Computed values

According to r²SCAN+rVV10, B2H6 on p(2×2)-O/Ru(0001), 0.25 ML O in hcp hollows (coverage 0.99 per nm², intact) (remark: at best metastable, as a reacted form is lower in r2SCAN+rVV10) has a Bader charge on the adsorbate (net, positive for electron loss) of 0.03 e and an adsorption-induced work function change of -0.35 eV.
According to r²SCAN+rVV10, CCl4 on the (101) face of low-cristobalite SiO2 bearing 4.9 single silanol groups per nm² (coverage 0.61 per nm², intact) has a Bader charge on the adsorbate (net, positive for electron loss) of 0.01 e and an adsorbate-induced shift of the vacuum level of -0.17 eV.
At the rev-vdW-DF2 level, Mo(C2H5)F adsorbed on the Mo(110) surface shows a Bader charge on the adsorbate (net) of -0.59 e, a ΔWF on adsorption, 1.12 nm² per adsorbate of -0.51 eV and a highest-frequency harmonic mode of the adsorbate of 2988 cm-1.
According to r²SCAN+rVV10, tBuNH2 adsorbed on hydroxylated α-Al2O3(0001), with 15.3 bridging OH per nm² (coverage 0.73 per nm², intact) has a Bader charge on the adsorbate (net, positive for electron loss) of 0.01 e and an adsorbate-induced shift of the vacuum level of -0.08 eV.